DFT results

At the r2SCAN meta-GGA level, Cl at a vacancy trap on the Si sublattice of orthorhombic TiSi2 (space group Cmcm) (most stable Si vacancy site, Cl with 4 Ti and 8 Si neighbors) shows a nearest Cl–Ti separation of 2.58 Å, a nearest Cl–Si separation of 2.67 Å and a distance from Cl to the nearest ideal Si lattice site (vacant) of 0.11 Å.